Compound; Space group; System; Method; Remark; Result; experimental value
rutile SnO2; P42/mnm; +1.5% uniaxial strain along [100]; PBE; without LO-TO splitting; maximum zone-center phonon frequency (no LO-TO splitting) 681 cm^-1; unstrained SnO2 (rutile, P42/mnm): highest zone-centre phonon = 776 cm⁻¹ (single crystal, B2g, Raman)
defect chalcopyrite ZnGa2S4; I-4; +1% uniaxial strain along [100]; HSE06@PBE; -; calculated minimum vertical band gap 3.435 eV; -
Hf₂NbO₆; P3̄m1; uniaxial strain ε = -1.5% along [11̄00]; PBEsol; -; "DOS within ~0.2 eV of EF 0.652 states/eV per atom; strain energy 1.132 meV atom⁻¹; uniaxial stress (tension positive) -2.647 GPa"; -
Mg2GeSnN4; Pc; +2% biaxial strain in the (001) plane; PBE; -; "orientationally averaged effective hole mass (harmonic average) 0.504 m_e; strain energy 7.687 meV atom⁻¹; average in-plane stress (tensile positive) 4.720 GPa"; -
Pr6Ni6P17; I-43m; -; PBE; -; formation energy from the elements -0.9 eV/atom; -
ordered Ge₀.₂₅Si₀.₇₅O₂; P3m1; -; BLYP; -; CBM effective mass 0.59 m_e; -
rhombohedral cesium tribromogermanate; -; ε_biax = +1% in the (0001) plane; PBE; -; lowest ω_opt(Γ) (< 0 if imaginary) 20.04 cm^-1; -
Hf2P; P-62m; -3% biaxial strain in the (0001) plane; r2SCAN; doubtful; DOS within ~0.2 eV of EF 0.427 states/eV per atom; -
In2GaSb3; C2221; -; PBE; -; cell volume per atom 34 Å³/atom; -
PbTiO₂S; P4/mmm; -; r2SCAN; -; cell volume per atom 15 Å³/atom; -
In2GaP2As; P3m1; -; HSE06+D3(BJ); -; calculated electronic band gap 1.0 eV; -
LuYAl₂O₆; R32; at p = 6 GPa; r2SCAN; -; ΔV/V0 -2.609 %; -
WVS₄; P6̄m2; -; PBEsol; -; "DOS within ~0.2 eV of EF 0.424 states/eV per atom; spin polarization near the Fermi level -22.71 %; largest single-site spin moment (m_max) 0.399 Bohr magnetons"; -
Al2TeO6; P-421m; -; PBE; -; formation energy from the elements -1.9 eV/atom; -
Sn₃SSe₅; P3m1; lattice parameters set to Pt₃SSe₅ values; PBE+D3(BJ); -; DOS within ~0.2 eV of EF 0.253 states/eV per atom; -
BiSbSTe₂; Cm; ε_biax = -0.8% in the (100) plane; PBE+D3(BJ); -; cell volume per atom 29 Å³/atom; -
BST 50/50; R3m; -; PBE; -; cell volume per atom 13 Å³/atom; -
Li₂InPb; Fm3̄m; -; r2SCAN; without LO-TO splitting; maximum zone-center phonon frequency (no LO-TO splitting) 272 cm^-1; -
ordered Si₂.₅Ge₀.₅C₂; R3m; -; r2SCAN; doubtful: it includes the strain energy of another functional's geometry; formation energy from the elements 0.0 eV/atom; -
TiNb2N3; C2/m; C2/m order; PET-MAD-S 1.6 (machine-learned potential); -; formation energy from the elements -1.4 eV/atom; -
Li2IrOsO6; R-3; -1% biaxial strain in the (0001) plane; SevenNet-0 (machine-learned potential); -; "strain energy 1.008 meV atom⁻¹; average in-plane stress (tensile positive) -1.592 GPa"; -
Ru₂CoPtAl₄; P4/mmm; -; r2SCAN; -; calculated electronic band gap 0.0 eV; -
CoNiB; Ima2; ε_biax = -1% in the (001) plane; PBE; -; net magnetic moment μ 0.2 μ_B/atom; -
Mn₃SnO; P4̄m2; -; PBE; -; net magnetic moment μ 0.0 μ_B/atom; -